Calculated properties

- SrZnSbF (P4/nmm): DFT (r2SCAN) κ$_{lat}$ along the a axis at 300 K from the phonon Boltzmann equation in r2SCAN 3.16 W/(m·K), κ$_{lat}$,b (300 K, BTE, r2SCAN) 3.16 W/(m·K), c-axis phonon thermal conductivity κ$_{ph}$ at T = 300 K (Boltzmann transport equation, r²SCAN meta-GGA) 1.25 W/(m·K), Λ at κ$_{cum}$/κ$_{L}$ = 0.5 (r2SCAN phonon BTE, 300 K) 12.4 nm, Tr(κ$_{L}$)/3 of the isotopically pure material at 300 K (BTE, r2SCAN functional) 2.53 W/(m·K), τ$_{4ph}$⁻¹/τ$_{tot}$⁻¹ for heat-carrying modes (r2SCAN-BTE, T = 300 K) 12.2 %
- ordered Mg$_{0.5}$Cd$_{0.5}$Te (P$\bar{4}$m2): DFT (r2SCAN) κ$_{lat}$ along the a axis at 300 K from the phonon Boltzmann equation in r2SCAN 6.25 W/(m·K), κ$_{lat}$,b (300 K, BTE, r2SCAN) 6.25 W/(m·K), c-axis phonon thermal conductivity κ$_{ph}$ at T = 300 K (Boltzmann transport equation, r²SCAN meta-GGA) 5.36 W/(m·K), Λ at κ$_{cum}$/κ$_{L}$ = 0.5 (r2SCAN phonon BTE, 300 K) 108.7 nm, Tr(κ$_{L}$)/3 of the isotopically pure material at 300 K (BTE, r2SCAN functional) 6.10 W/(m·K), 4ph share of heat-carrying phonon scattering at T = 300 K in r2SCAN 21.7 %
- ordered CdTe$_{0.5}$Se$_{0.25}$S$_{0.25}$ (I$\bar{4}$2m): r2SCAN+rVV10 κ$_{lat}$ along the a axis at 300 K from the phonon Boltzmann equation in r2SCAN 3.49 W/(m·K), κ$_{lat}$,b (300 K, BTE, r2SCAN) 3.49 W/(m·K), c-axis phonon thermal conductivity κ$_{ph}$ at T = 300 K (Boltzmann transport equation, r²SCAN meta-GGA) 2.93 W/(m·K), Λ at κ$_{cum}$/κ$_{L}$ = 0.5 (r2SCAN phonon BTE, 300 K) 94.1 nm, Tr(κ$_{L}$)/3 of the isotopically pure material at 300 K (BTE, r2SCAN functional) 3.33 W/(m·K), τ$_{4ph}$⁻¹/τ$_{tot}$⁻¹ for heat-carrying modes (r2SCAN-BTE, T = 300 K) 28.7 %
- luzonite-type Ga$_{0.75}$Al$_{0.25}$As: DFT (r2SCAN) κ$_{lat}$ along the a axis at 300 K from the phonon Boltzmann equation in r2SCAN 35.59 W/(m·K), κ$_{lat}$,b (300 K, BTE, r2SCAN) 35.59 W/(m·K), c-axis phonon thermal conductivity κ$_{ph}$ at T = 300 K (Boltzmann transport equation, r²SCAN meta-GGA) 35.59 W/(m·K), Λ at κ$_{cum}$/κ$_{L}$ = 0.5 (r2SCAN phonon BTE, 300 K) 273.1 nm, Tr(κ$_{L}$)/3 of the isotopically pure material at 300 K (BTE, r2SCAN functional) 36.29 W/(m·K), τ$_{4ph}$⁻¹/τ$_{tot}$⁻¹ for heat-carrying modes (r2SCAN-BTE, T = 300 K) 9.8 %
- BaZnTe2O7 (Ama2, orthorhombic): DFT (r2SCAN) κ$_{lat}$ along the a axis at 300 K from the phonon Boltzmann equation in r2SCAN 4.56 W/(m·K), κ$_{lat}$,b (300 K, BTE, r2SCAN) 1.73 W/(m·K), c-axis phonon thermal conductivity κ$_{ph}$ at T = 300 K (Boltzmann transport equation, r²SCAN meta-GGA) 3.38 W/(m·K), Λ at κ$_{cum}$/κ$_{L}$ = 0.5 (r2SCAN phonon BTE, 300 K) 27.2 nm, Tr(κ$_{L}$)/3 of the isotopically pure material at 300 K (BTE, r2SCAN functional) 3.24 W/(m·K), τ$_{4ph}$⁻¹/τ$_{tot}$⁻¹ for heat-carrying modes (r2SCAN-BTE, T = 300 K) 9.3 %
- Al$_{2}$CTe (I$\bar{4}$2d): r2SCAN+rVV10 κ$_{lat}$ along the a axis at 300 K from the phonon Boltzmann equation in r2SCAN 20.15 W/(m·K), κ$_{lat}$,b (300 K, BTE, r2SCAN) 20.15 W/(m·K), c-axis phonon thermal conductivity κ$_{ph}$ at T = 300 K (Boltzmann transport equation, r²SCAN meta-GGA) 22.92 W/(m·K), Λ at κ$_{cum}$/κ$_{L}$ = 0.5 (r2SCAN phonon BTE, 300 K) 191.3 nm, Tr(κ$_{L}$)/3 of the isotopically pure material at 300 K (BTE, r2SCAN functional) 22.45 W/(m·K), τ$_{4ph}$⁻¹/τ$_{tot}$⁻¹ for heat-carrying modes (r2SCAN-BTE, T = 300 K) 3.4 %
- Tl$_{2}$CdGeTe$_{4}$ (I$\bar{4}$2m): r2SCAN+rVV10 κ$_{lat}$ along the a axis at 300 K from the phonon Boltzmann equation in r2SCAN 0.25 W/(m·K), κ$_{lat}$,b (300 K, BTE, r2SCAN) 0.25 W/(m·K), c-axis phonon thermal conductivity κ$_{ph}$ at T = 300 K (Boltzmann transport equation, r²SCAN meta-GGA) 0.57 W/(m·K), Λ at κ$_{cum}$/κ$_{L}$ = 0.5 (r2SCAN phonon BTE, 300 K) 2.8 nm, Tr(κ$_{L}$)/3 of the isotopically pure material at 300 K (BTE, r2SCAN functional) 0.36 W/(m·K), τ$_{4ph}$⁻¹/τ$_{tot}$⁻¹ for heat-carrying modes (r2SCAN-BTE, T = 300 K) 30.4 %
- AgZn2InTe4 (I-42m): DFT (r2SCAN) κ$_{lat}$ along the a axis at 300 K from the phonon Boltzmann equation in r2SCAN 3.85 W/(m·K), κ$_{lat}$,b (300 K, BTE, r2SCAN) 3.85 W/(m·K), c-axis phonon thermal conductivity κ$_{ph}$ at T = 300 K (Boltzmann transport equation, r²SCAN meta-GGA) 3.62 W/(m·K), Λ at κ$_{cum}$/κ$_{L}$ = 0.5 (r2SCAN phonon BTE, 300 K) 111.0 nm, Tr(κ$_{L}$)/3 of the isotopically pure material at 300 K (BTE, r2SCAN functional) 3.80 W/(m·K), τ$_{4ph}$⁻¹/τ$_{tot}$⁻¹ for heat-carrying modes (r2SCAN-BTE, T = 300 K) 21.2 %
- Mg$_{3}$Se$_{2}$S (Cc): r2SCAN+rVV10 κ$_{lat}$ along the a axis at 300 K from the phonon Boltzmann equation in r2SCAN 13.15 W/(m·K), κ$_{lat}$,b (300 K, BTE, r2SCAN) 11.11 W/(m·K), c-axis phonon thermal conductivity κ$_{ph}$ at T = 300 K (Boltzmann transport equation, r²SCAN meta-GGA) 12.95 W/(m·K), Λ at κ$_{cum}$/κ$_{L}$ = 0.5 (r2SCAN phonon BTE, 300 K) 133.0 nm, Tr(κ$_{L}$)/3 of the isotopically pure material at 300 K (BTE, r2SCAN functional) 12.87 W/(m·K), τ$_{4ph}$⁻¹/τ$_{tot}$⁻¹ for heat-carrying modes (r2SCAN-BTE, T = 300 K) 10.2 %
- Nd2Pd2O5 (P42/m): DFT (r2SCAN) κ$_{lat}$ along the a axis at 300 K from the phonon Boltzmann equation in r2SCAN 6.77 W/(m·K), κ$_{lat}$,b (300 K, BTE, r2SCAN) 6.77 W/(m·K), c-axis phonon thermal conductivity κ$_{ph}$ at T = 300 K (Boltzmann transport equation, r²SCAN meta-GGA) 9.63 W/(m·K), Λ at κ$_{cum}$/κ$_{L}$ = 0.5 (r2SCAN phonon BTE, 300 K) 66.9 nm, Tr(κ$_{L}$)/3 of the isotopically pure material at 300 K (BTE, r2SCAN functional) 7.92 W/(m·K), τ$_{4ph}$⁻¹/τ$_{tot}$⁻¹ for heat-carrying modes (r2SCAN-BTE, T = 300 K) 4.9 %
- Zn$_{2}$WO$_{4}$(SeO$_{3}$) (P2$_{1}$): DFT (r2SCAN) κ$_{lat}$ along the a axis at 300 K from the phonon Boltzmann equation in r2SCAN 1.33 W/(m·K), κ$_{lat}$,b (300 K, BTE, r2SCAN) 1.05 W/(m·K), c-axis phonon thermal conductivity κ$_{ph}$ at T = 300 K (Boltzmann transport equation, r²SCAN meta-GGA) 1.01 W/(m·K), Λ at κ$_{cum}$/κ$_{L}$ = 0.5 (r2SCAN phonon BTE, 300 K) 13.9 nm, Tr(κ$_{L}$)/3 of the isotopically pure material at 300 K (BTE, r2SCAN functional) 1.13 W/(m·K), τ$_{4ph}$⁻¹/τ$_{tot}$⁻¹ for heat-carrying modes (r2SCAN-BTE, T = 300 K) 24.0 %
- ordered CdSnAs$_{1.5}$P$_{0.5}$ (C2): r2SCAN+rVV10 κ$_{lat}$ along the a axis at 300 K from the phonon Boltzmann equation in r2SCAN 8.60 W/(m·K), κ$_{lat}$,b (300 K, BTE, r2SCAN) 8.18 W/(m·K), c-axis phonon thermal conductivity κ$_{ph}$ at T = 300 K (Boltzmann transport equation, r²SCAN meta-GGA) 7.89 W/(m·K), Λ at κ$_{cum}$/κ$_{L}$ = 0.5 (r2SCAN phonon BTE, 300 K) 234.5 nm, Tr(κ$_{L}$)/3 of the isotopically pure material at 300 K (BTE, r2SCAN functional) 8.32 W/(m·K), τ$_{4ph}$⁻¹/τ$_{tot}$⁻¹ for heat-carrying modes (r2SCAN-BTE, T = 300 K) 19.9 %
- PbCu$_{2}$O$_{2}$ (C2/c): DFT (r2SCAN) κ$_{lat}$ along the a axis at 300 K from the phonon Boltzmann equation in r2SCAN 3.34 W/(m·K), κ$_{lat}$,b (300 K, BTE, r2SCAN) 2.54 W/(m·K), c-axis phonon thermal conductivity κ$_{ph}$ at T = 300 K (Boltzmann transport equation, r²SCAN meta-GGA) 3.22 W/(m·K), Λ at κ$_{cum}$/κ$_{L}$ = 0.5 (r2SCAN phonon BTE, 300 K) 19.1 nm, Tr(κ$_{L}$)/3 of the isotopically pure material at 300 K (BTE, r2SCAN functional) 2.85 W/(m·K), τ$_{4ph}$⁻¹/τ$_{tot}$⁻¹ for heat-carrying modes (r2SCAN-BTE, T = 300 K) 21.9 %
- Rb2Zn3SiP4 (C222): r2SCAN+rVV10 κ$_{lat}$ along the a axis at 300 K from the phonon Boltzmann equation in r2SCAN 2.26 W/(m·K), κ$_{lat}$,b (300 K, BTE, r2SCAN) 1.30 W/(m·K), c-axis phonon thermal conductivity κ$_{ph}$ at T = 300 K (Boltzmann transport equation, r²SCAN meta-GGA) 2.24 W/(m·K), Λ at κ$_{cum}$/κ$_{L}$ = 0.5 (r2SCAN phonon BTE, 300 K) 19.7 nm, Tr(κ$_{L}$)/3 of the isotopically pure material at 300 K (BTE, r2SCAN functional) 1.96 W/(m·K), τ$_{4ph}$⁻¹/τ$_{tot}$⁻¹ for heat-carrying modes (r2SCAN-BTE, T = 300 K) 13.9 %
- ordered CdTe$_{0.25}$Se$_{0.75}$ (R3m): r2SCAN+rVV10 κ$_{lat}$ along the a axis at 300 K from the phonon Boltzmann equation in r2SCAN 3.69 W/(m·K), κ$_{lat}$,b (300 K, BTE, r2SCAN) 3.69 W/(m·K), c-axis phonon thermal conductivity κ$_{ph}$ at T = 300 K (Boltzmann transport equation, r²SCAN meta-GGA) 3.41 W/(m·K), Λ at κ$_{cum}$/κ$_{L}$ = 0.5 (r2SCAN phonon BTE, 300 K) 79.1 nm, Tr(κ$_{L}$)/3 of the isotopically pure material at 300 K (BTE, r2SCAN functional) 3.65 W/(m·K), τ$_{4ph}$⁻¹/τ$_{tot}$⁻¹ for heat-carrying modes (r2SCAN-BTE, T = 300 K) 33.0 %
- Sr$_{2}$PCl (R$\bar{3}$m): r2SCAN+rVV10 κ$_{lat}$ along the a axis at 300 K from the phonon Boltzmann equation in r2SCAN 3.32 W/(m·K), κ$_{lat}$,b (300 K, BTE, r2SCAN) 3.32 W/(m·K), c-axis phonon thermal conductivity κ$_{ph}$ at T = 300 K (Boltzmann transport equation, r²SCAN meta-GGA) 1.57 W/(m·K), Λ at κ$_{cum}$/κ$_{L}$ = 0.5 (r2SCAN phonon BTE, 300 K) 13.2 nm, Tr(κ$_{L}$)/3 of the isotopically pure material at 300 K (BTE, r2SCAN functional) 2.76 W/(m·K), τ$_{4ph}$⁻¹/τ$_{tot}$⁻¹ for heat-carrying modes (r2SCAN-BTE, T = 300 K) 22.1 %
- Hg$_{2}$CdSe$_{3}$ (Cc): DFT (r2SCAN) (remark: without scattering by electrons) κ$_{lat}$ along the a axis at 300 K from the phonon Boltzmann equation in r2SCAN 0.50 W/(m·K), κ$_{lat}$,b (300 K, BTE, r2SCAN) 0.44 W/(m·K), c-axis phonon thermal conductivity κ$_{ph}$ at T = 300 K (Boltzmann transport equation, r²SCAN meta-GGA) 0.50 W/(m·K), Tr(κ$_{L}$)/3 of the isotopically pure material at 300 K (BTE, r2SCAN functional) 0.48 W/(m·K), phonon thermal conductivity κ$_{ph}$ in the direction where it is highest, from the Boltzmann equation with r2SCAN at 300 K 0.50 W/(m·K)
- Al$_{2}$CS (I$\bar{4}$2d): DFT (r2SCAN) κ$_{lat}$ along the a axis at 300 K from the phonon Boltzmann equation in r2SCAN 62.20 W/(m·K), κ$_{lat}$,b (300 K, BTE, r2SCAN) 62.20 W/(m·K), c-axis phonon thermal conductivity κ$_{ph}$ at T = 300 K (Boltzmann transport equation, r²SCAN meta-GGA) 69.46 W/(m·K), Λ at κ$_{cum}$/κ$_{L}$ = 0.5 (r2SCAN phonon BTE, 300 K) 129.7 nm, Tr(κ$_{L}$)/3 of the isotopically pure material at 300 K (BTE, r2SCAN functional) 65.80 W/(m·K), τ$_{4ph}$⁻¹/τ$_{tot}$⁻¹ for heat-carrying modes (r2SCAN-BTE, T = 300 K) 5.3 %
- Cu$_{3}$AlSe$_{4}$ (I$\bar{4}$2m): DFT (r2SCAN) (remark: without scattering by electrons; metallic, and in good metals electrons carry most of the heat; the lattice part leaves out scattering by electrons, so may be too high) κ$_{lat}$ along the a axis at 300 K from the phonon Boltzmann equation in r2SCAN 10.66 W/(m·K), κ$_{lat}$,b (300 K, BTE, r2SCAN) 10.66 W/(m·K), c-axis phonon thermal conductivity κ$_{ph}$ at T = 300 K (Boltzmann transport equation, r²SCAN meta-GGA) 10.79 W/(m·K), Tr(κ$_{L}$)/3 of the isotopically pure material at 300 K (BTE, r2SCAN functional) 10.91 W/(m·K), phonon thermal conductivity κ$_{ph}$ in the direction where it is highest, from the Boltzmann equation with r2SCAN at 300 K 10.79 W/(m·K)
- olivine-type Fe$_{2}$SiSe$_{4}$: DFT (r2SCAN) (remark: without scattering by spins) κ$_{lat}$ along the a axis at 300 K from the phonon Boltzmann equation in r2SCAN 1.50 W/(m·K), κ$_{lat}$,b (300 K, BTE, r2SCAN) 2.17 W/(m·K), c-axis phonon thermal conductivity κ$_{ph}$ at T = 300 K (Boltzmann transport equation, r²SCAN meta-GGA) 2.71 W/(m·K), Tr(κ$_{L}$)/3 of the isotopically pure material at 300 K (BTE, r2SCAN functional) 2.16 W/(m·K), phonon thermal conductivity κ$_{ph}$ in the direction where it is highest, from the Boltzmann equation with r2SCAN at 300 K 2.71 W/(m·K)
- BaTh2S5 (P21/c, monoclinic): r2SCAN+rVV10 κ$_{lat}$ along the a axis at 300 K from the phonon Boltzmann equation in r2SCAN 2.28 W/(m·K), κ$_{lat}$,b (300 K, BTE, r2SCAN) 2.39 W/(m·K), c-axis phonon thermal conductivity κ$_{ph}$ at T = 300 K (Boltzmann transport equation, r²SCAN meta-GGA) 2.08 W/(m·K), Λ at κ$_{cum}$/κ$_{L}$ = 0.5 (r2SCAN phonon BTE, 300 K) 49.7 nm, Tr(κ$_{L}$)/3 of the isotopically pure material at 300 K (BTE, r2SCAN functional) 2.25 W/(m·K), τ$_{4ph}$⁻¹/τ$_{tot}$⁻¹ for heat-carrying modes (r2SCAN-BTE, T = 300 K) 4.6 %
- Hg$_{2}$BeTe$_{3}$ (Cc): r2SCAN+rVV10 κ$_{lat}$ along the a axis at 300 K from the phonon Boltzmann equation in r2SCAN 0.69 W/(m·K), κ$_{lat}$,b (300 K, BTE, r2SCAN) 0.63 W/(m·K), c-axis phonon thermal conductivity κ$_{ph}$ at T = 300 K (Boltzmann transport equation, r²SCAN meta-GGA) 0.75 W/(m·K), Λ at κ$_{cum}$/κ$_{L}$ = 0.5 (r2SCAN phonon BTE, 300 K) 50.4 nm, Tr(κ$_{L}$)/3 of the isotopically pure material at 300 K (BTE, r2SCAN functional) 0.71 W/(m·K), τ$_{4ph}$⁻¹/τ$_{tot}$⁻¹ for heat-carrying modes (r2SCAN-BTE, T = 300 K) 29.4 %
- Hg$_{3}$BeTe$_{4}$ (P$\bar{4}$3m): r2SCAN+rVV10 κ$_{lat}$ along the a axis at 300 K from the phonon Boltzmann equation in r2SCAN 0.77 W/(m·K), κ$_{lat}$,b (300 K, BTE, r2SCAN) 0.77 W/(m·K), c-axis phonon thermal conductivity κ$_{ph}$ at T = 300 K (Boltzmann transport equation, r²SCAN meta-GGA) 0.77 W/(m·K), Λ at κ$_{cum}$/κ$_{L}$ = 0.5 (r2SCAN phonon BTE, 300 K) 31.4 nm, Tr(κ$_{L}$)/3 of the isotopically pure material at 300 K (BTE, r2SCAN functional) 0.77 W/(m·K), τ$_{4ph}$⁻¹/τ$_{tot}$⁻¹ for heat-carrying modes (r2SCAN-BTE, T = 300 K) 32.4 %
- ordered Mg$_{0.5}$Cd$_{0.25}$Zn$_{0.25}$S (I$\bar{4}$2m): DFT (r2SCAN) κ$_{lat}$ along the a axis at 300 K from the phonon Boltzmann equation in r2SCAN 10.87 W/(m·K), κ$_{lat}$,b (300 K, BTE, r2SCAN) 10.87 W/(m·K), c-axis phonon thermal conductivity κ$_{ph}$ at T = 300 K (Boltzmann transport equation, r²SCAN meta-GGA) 8.06 W/(m·K), Λ at κ$_{cum}$/κ$_{L}$ = 0.5 (r2SCAN phonon BTE, 300 K) 135.2 nm, Tr(κ$_{L}$)/3 of the isotopically pure material at 300 K (BTE, r2SCAN functional) 10.22 W/(m·K), τ$_{4ph}$⁻¹/τ$_{tot}$⁻¹ for heat-carrying modes (r2SCAN-BTE, T = 300 K) 10.8 %
- AgHg$_{2}$InTe$_{4}$ (I$\bar{4}$2m): DFT (r2SCAN) (remark: without scattering by electrons) κ$_{lat}$ along the a axis at 300 K from the phonon Boltzmann equation in r2SCAN 0.84 W/(m·K), κ$_{lat}$,b (300 K, BTE, r2SCAN) 0.84 W/(m·K), c-axis phonon thermal conductivity κ$_{ph}$ at T = 300 K (Boltzmann transport equation, r²SCAN meta-GGA) 0.78 W/(m·K), Tr(κ$_{L}$)/3 of the isotopically pure material at 300 K (BTE, r2SCAN functional) 0.82 W/(m·K), phonon thermal conductivity κ$_{ph}$ in the direction where it is highest, from the Boltzmann equation with r2SCAN at 300 K 0.84 W/(m·K)
- Ag$_{2}$CdSiSeS$_{3}$ (Cm): DFT (r2SCAN) κ$_{lat}$ along the a axis at 300 K from the phonon Boltzmann equation in r2SCAN 0.58 W/(m·K), κ$_{lat}$,b (300 K, BTE, r2SCAN) 0.57 W/(m·K), c-axis phonon thermal conductivity κ$_{ph}$ at T = 300 K (Boltzmann transport equation, r²SCAN meta-GGA) 0.50 W/(m·K), Λ at κ$_{cum}$/κ$_{L}$ = 0.5 (r2SCAN phonon BTE, 300 K) 12.9 nm, Tr(κ$_{L}$)/3 of the isotopically pure material at 300 K (BTE, r2SCAN functional) 0.54 W/(m·K), τ$_{4ph}$⁻¹/τ$_{tot}$⁻¹ for heat-carrying modes (r2SCAN-BTE, T = 300 K) 28.4 %
- ErSeI (Pmmn): r2SCAN+rVV10 κ$_{lat}$ along the a axis at 300 K from the phonon Boltzmann equation in r2SCAN 4.20 W/(m·K), κ$_{lat}$,b (300 K, BTE, r2SCAN) 3.33 W/(m·K), c-axis phonon thermal conductivity κ$_{ph}$ at T = 300 K (Boltzmann transport equation, r²SCAN meta-GGA) 0.57 W/(m·K), Λ at κ$_{cum}$/κ$_{L}$ = 0.5 (r2SCAN phonon BTE, 300 K) 16.2 nm, Tr(κ$_{L}$)/3 of the isotopically pure material at 300 K (BTE, r2SCAN functional) 2.74 W/(m·K), τ$_{4ph}$⁻¹/τ$_{tot}$⁻¹ for heat-carrying modes (r2SCAN-BTE, T = 300 K) 17.2 %
- Al$_{5}$As$_{3}$S$_{3}$ (Pmm2): DFT (r2SCAN) κ$_{lat}$ along the a axis at 300 K from the phonon Boltzmann equation in r2SCAN 34.15 W/(m·K), κ$_{lat}$,b (300 K, BTE, r2SCAN) 12.53 W/(m·K), c-axis phonon thermal conductivity κ$_{ph}$ at T = 300 K (Boltzmann transport equation, r²SCAN meta-GGA) 19.29 W/(m·K), Λ at κ$_{cum}$/κ$_{L}$ = 0.5 (r2SCAN phonon BTE, 300 K) 199.6 nm, Tr(κ$_{L}$)/3 of the isotopically pure material at 300 K (BTE, r2SCAN functional) 22.13 W/(m·K), τ$_{4ph}$⁻¹/τ$_{tot}$⁻¹ for heat-carrying modes (r2SCAN-BTE, T = 300 K) 11.6 %
- Ag$_{2}$ZnGeTe$_{4}$ (I$\bar{4}$): r2SCAN+rVV10 κ$_{lat}$ along the a axis at 300 K from the phonon Boltzmann equation in r2SCAN 1.28 W/(m·K), κ$_{lat}$,b (300 K, BTE, r2SCAN) 1.28 W/(m·K), c-axis phonon thermal conductivity κ$_{ph}$ at T = 300 K (Boltzmann transport equation, r²SCAN meta-GGA) 1.21 W/(m·K), Λ at κ$_{cum}$/κ$_{L}$ = 0.5 (r2SCAN phonon BTE, 300 K) 45.4 nm, Tr(κ$_{L}$)/3 of the isotopically pure material at 300 K (BTE, r2SCAN functional) 1.27 W/(m·K), τ$_{4ph}$⁻¹/τ$_{tot}$⁻¹ for heat-carrying modes (r2SCAN-BTE, T = 300 K) 26.6 %
- Cu2ZnSnTe2S2 (C2): r2SCAN+rVV10 κ$_{lat}$ along the a axis at 300 K from the phonon Boltzmann equation in r2SCAN 7.02 W/(m·K), κ$_{lat}$,b (300 K, BTE, r2SCAN) 7.32 W/(m·K), c-axis phonon thermal conductivity κ$_{ph}$ at T = 300 K (Boltzmann transport equation, r²SCAN meta-GGA) 7.18 W/(m·K), Λ at κ$_{cum}$/κ$_{L}$ = 0.5 (r2SCAN phonon BTE, 300 K) 128.3 nm, Tr(κ$_{L}$)/3 of the isotopically pure material at 300 K (BTE, r2SCAN functional) 7.21 W/(m·K), τ$_{4ph}$⁻¹/τ$_{tot}$⁻¹ for heat-carrying modes (r2SCAN-BTE, T = 300 K) 16.1 %
- 2H-AuAlO$_{2}$: DFT (r2SCAN) κ$_{lat}$ along the a axis at 300 K from the phonon Boltzmann equation in r2SCAN 39.84 W/(m·K), κ$_{lat}$,b (300 K, BTE, r2SCAN) 39.84 W/(m·K), c-axis phonon thermal conductivity κ$_{ph}$ at T = 300 K (Boltzmann transport equation, r²SCAN meta-GGA) 35.78 W/(m·K), Λ at κ$_{cum}$/κ$_{L}$ = 0.5 (r2SCAN phonon BTE, 300 K) 46.5 nm, Tr(κ$_{L}$)/3 of the isotopically pure material at 300 K (BTE, r2SCAN functional) 38.53 W/(m·K), τ$_{4ph}$⁻¹/τ$_{tot}$⁻¹ for heat-carrying modes (r2SCAN-BTE, T = 300 K) 11.3 %
- Cu$_{2}$HgSnSe$_{3}$S (Cm): r2SCAN+rVV10 (remark: without scattering by electrons) κ$_{lat}$ along the a axis at 300 K from the phonon Boltzmann equation in r2SCAN 1.65 W/(m·K), κ$_{lat}$,b (300 K, BTE, r2SCAN) 1.58 W/(m·K), c-axis phonon thermal conductivity κ$_{ph}$ at T = 300 K (Boltzmann transport equation, r²SCAN meta-GGA) 1.38 W/(m·K), Tr(κ$_{L}$)/3 of the isotopically pure material at 300 K (BTE, r2SCAN functional) 1.50 W/(m·K), phonon thermal conductivity κ$_{ph}$ in the direction where it is highest, from the Boltzmann equation with r2SCAN at 300 K 1.65 W/(m·K)